Crystal	Symmetry	System	Method	Electron work function [eV]
Ta5Pd	Cmmm	(100) surface, 4.6 Å film	r2SCAN	4.5
FePt	C2/m	(100) surface, 4.3 Å film	PBEsol	5.2
SrMg2Au	Cmcm	(110) surface, 12.3 Å film	BEEF-vdW	3.6
TiMnAl2	P4/mmm	(110) surface, 5.9 Å film	r2SCAN	4.4
(100)-oriented PdIn<sub>2</sub> surface	I4/mcm	thickness t = 13.1 Å	r2SCAN	3.9
(101)-oriented Ti<sub>4</sub>PtZn surface	P4/mmm	thickness t = 8.9 Å	HSE06	3.1
(101)-oriented Sr<sub>4</sub>SnP surface	P4/mmm	thickness t = 17.4 Å	WC	2.0
(010)-oriented Pt<sub>6</sub>Cu<sub>5</sub>Al surface	Cmmm	thickness t = 11.7 Å	r2SCAN	5.1